DFT results

Formula, System, Theory, Remark, "E(0/-1) − EV, with EV of Si0.5Ge0.5 [eV]"
Ge monovacancy in the vicinity of the Si0.5Ge0.5(001)/SiO2 interface with Si0.5Ge0.5 epitaxially strained to Si, "2.1 Å into the Si0.5Ge0.5 from interface 1, at a site bonded to 2 Ge + 2 Si", TASK, one site in one model; one charge is only metastable; the defect moves or rebonds away from this site; includes a wider rearrangement of the stack; the carrier is trapped on other atoms nearby; its rebonding leaves an atom further out short of a bond; the same calculation in HSE06 missed its lab check, -0.15